DFT-HSE06 predicts that interstitial N in a stack of monoclinic HfO2(010) between Mo(110) electrodes with 5.6 more O per nm² (m-HfO2, interface 2, distance to outer electrode plane 10.3 Å, defect density 9.4×10¹³/cm²) (remark: one site in one model) has a q at EF of the electrode of -1 e, an electron transfer to the electrode from the defect (QTAIM/Bader), number of electrons of -0.39, a nearest-neighbor distance of the N atom, to O of 1.490 Å and an atoms-in-molecules (AIM) net charge on the nitrogen atom of -0.95 e.